Calculated properties

Experimentally, unstrained MoO3 (Pnma) has an electronic permittivity of 5.7 and a refractive index of 2.3. When MoO₃ [No. 173] (ε_biax = +2.4% in the (10-10) plane) is calculated with PBEsol, the lowest optical phonon at the zone centre (negative if imaginary) is 145.0 cm⁻¹, the mean electronic relative permittivity is 6.171 and the long-wavelength refractive index (mean over directions) is 2.484.
When SrSb₂SnO₆ [No. 146] (at 4 GPa) is calculated with PBEsol, the lowest optical phonon at the zone centre (negative if imaginary) is 102.6 cm⁻¹, the mean electronic relative permittivity is 5.638, the long-wavelength refractive index (mean over directions) is 2.374 and the birefringence (extraordinary less ordinary index) is -0.159.
When Mg₂NiPd [No. 225] (same cell size and shape as Mg₂NiCu) is calculated with r²SCAN (remark: doubtful: the cells may be in different spin or electronic states, so their differences needn't come from the stated change), the lowest optical phonon at the zone centre (negative if imaginary) is 142.7 cm⁻¹.
When TaNiAs [No. 194] is calculated with HSE06, the lowest optical phonon at the zone centre (negative if imaginary) is 87.43 cm⁻¹.
We ran r2SCAN+D3(BJ) on ScInS3 [P21/m] (+1.5% uniaxial strain along [010]) and found that its lowest optical phonon at the zone centre (negative if imaginary) is 29.57 cm⁻¹.
When Ga₄In₂As₅Sb [No. 156] is calculated with PBEsol, the lowest optical phonon at the zone centre (negative if imaginary) is 23.80 cm⁻¹.
We ran PBEsol on LaLuNb₂O₈ [No. 8] (ε_biax = +2% in the (001) plane) and found that its lowest optical phonon at the zone centre (negative if imaginary) is -93.06 cm⁻¹, its mean electronic relative permittivity is 5.347 and its long-wavelength refractive index (mean over directions) is 2.312.
When Ga₃AlP₂Bi₂ [No. 38] is calculated with PBEsol, the lowest optical phonon at the zone centre (negative if imaginary) is 26.05 cm⁻¹, the mean lattice thermal conductivity at 300 K is 9.383 W/(m K) and the mean lattice thermal conductivity at 300 K with a single isotope of each element is 9.446 W/(m K).
When ZnInPS [No. 160] is calculated with r²SCAN, the lowest optical phonon at the zone centre (negative if imaginary) is 61.27 cm⁻¹.
When MoSbAs [No. 36] is calculated with r²SCAN, the lowest optical phonon at the zone centre (negative if imaginary) is 106.6 cm⁻¹.
When BaCrNiAs₂ [No. 119] (at 12 GPa) is calculated with r²SCAN, the lowest optical phonon at the zone centre (negative if imaginary) is 116.5 cm⁻¹.
We ran r²SCAN on Sb₃AlNAs₃ [No. 8] (ε_biax = +1.5% in the (001) plane) (remark: doubtful: it relaxed to a cell whose proportions differ from the given one's by over 8%) and found that its lowest optical phonon at the zone centre (negative if imaginary) is 29.56 cm⁻¹.
We ran PET-MAD-S 1.6 (machine-learned potential) on Rh₂CuGa [No. 225] and found that its lowest optical phonon at the zone centre (negative if imaginary) is 172.3 cm⁻¹.
When Ti₄NbWAl₆ [No. 12] is calculated with r²SCAN, the lowest optical phonon at the zone centre (negative if imaginary) is 65.18 cm⁻¹.
We ran MACE-MPA-0+D3(BJ) (machine-learned potential) on Cd₂Zn₃S₄Se [No. 119] and found that its lowest optical phonon at the zone centre (negative if imaginary) is 26.22 cm⁻¹.
When Mg₂LuAg [No. 216] is calculated with PBEsol, the lowest optical phonon at the zone centre (negative if imaginary) is 97.32 cm⁻¹, the electron-phonon coupling constant λ is 0.299 and the electrons' mean free path at 300 K is 9.069 nm.